1. Li14MnCuO9 (P3): DFT (PBEsol) magnetic moment 0.16 μB per atom
2. Fe<sub>6</sub>In<sub>2</sub>SnSb (#187), spins ferromagnetic: optB88-vdW (remark: doubtful: it includes the strain energy of another functional's geometry) formation energy 0.34 eV per atom
3. NbNi<sub>7</sub> (#225): r2SCAN meta-GGA magnetic moment 0.28 μB per atom
4. Mg3Sc4Al (P4/mmm): DFT (PBEsol) volume 21.6 Å³ per atom
5. LaSn (Pm-3m): BEEF-vdW volume 31.7 Å³ per atom
6. IrCo<sub>3</sub> (#221): r2SCAN+rVV10 volume 12.0 Å³ per atom
7. Cr<sub>7</sub>Te<sub>8</sub> (#12): v2-sregTM magnetic moment 1.62 μB per atom
8. NiGeTe<sub>2</sub> (#129): r2SCAN+rVV10 formation energy 0.09 eV per atom
9. LaAu7O12 (Im-3): DFT-LDA theoretical band gap 0.00 eV
10. LuS<sub>2</sub> (#12): HSE06 hybrid DFT bulk modulus 79 GPa
11. Cr<sub>3</sub>FeAl<sub>4</sub> (#123): r2SCAN+rVV10 (remark: not the ground state) reflectance at 589 nm 48.31 %, refractive index at 589 nm 3.482, extinction coefficient at 589 nm 2.619, refractive index at 193 nm 2.378, extinction coefficient at 193 nm 2.001
12. YCuAl4Ge2 (R-3m): BEEF-vdW volume 19.2 Å³ per atom
13. Mn2AgSnS4 (#121): v2-sregTM density of states within about 0.2 eV of the Fermi level 0.570 states/eV per atom, largest spin moment on one atom 3.903 μB
14. Al<sub>5</sub>Ga<sub>3</sub>N<sub>8</sub> (#21): mBJ onset of strong absorption (10 per μm) 5.846 eV, reflectance at 589 nm 14.91 %, refractive index at 589 nm 2.258, extinction coefficient at 589 nm 0.000, refractive index at 193 nm 2.953, extinction coefficient at 193 nm 0.219
15. FeCoPCl (#25): r2SCAN+rVV10 density 4.702 g/cm³, mean distance to the nearest neighbour 2.159 Å, lattice constant a 3.542 Å, lattice constant b 3.598 Å, lattice constant c 5.020 Å, mean distance from the Cl site to its 4 nearest neighbours 2.205 Å
16. W5Ag3 (C2/m): DFT (PBEsol) volume 16.0 Å³ per atom
17. Rh<sub>2</sub>ZnNiBi<sub>8</sub> (#139): PET-OMat-S (machine-learned potential) shear modulus (Hill average) 15.49 GPa, Young's modulus (Hill average) 42.97 GPa, elastic constant C11 106.0 GPa, elastic constant C12 44.21 GPa, elastic constant C13 41.60 GPa, elastic constant C33 102.8 GPa
18. HfO2 (Pbcn), -0.75% uniaxial strain along [001]: DFT (PBEsol) hole mass (harmonic mean over directions) 2.627 m_e, energy relative to the unstrained cell 0.529 meV/atom, uniaxial stress, positive in tension -1.642 GPa
19. tristrontium tungstate (#12), -1% biaxial strain in the (010) plane: HSE06 hybrid DFT lattice constant a 10.02 Å, lattice constant b 5.968 Å, lattice constant c 5.916 Å, density 6.113 g/cm³, mean distance to the nearest neighbour 2.083 Å, shortest distance from W to its first shell of neighbours 1.920 Å
20. CaFe<sub>2</sub>Si<sub>2</sub> (#139), -1% uniaxial strain along [001]: SOGGA11 theoretical band gap 0.00 eV
21. Hf<sub>2</sub>CN (#123): DFT (PBEsol) volume 11.8 Å³ per atom
22. Fe<sub>4</sub>PtPd (#216): DFT (PBEsol) elastic constant C44 114.1 GPa, largest spin moment on one atom 2.262 μB, magnetocrystalline anisotropy (positive for an easy axis) 0.000 meV/atom, magnetocrystalline anisotropy per volume (positive for an easy axis) 0.000 MJ/m³, orbital moment of the most magnetic element 0.035 μB, Poisson's ratio (Hill average) 0.298
23. LuLi<sub>6</sub>Se<sub>8</sub> (#225): r2SCAN meta-GGA density of states within about 0.4 eV of the Fermi level 0.945 states/eV per atom
24. ZrHfSnSe6 (P3m1): DFT-LDA volume 23.8 Å³ per atom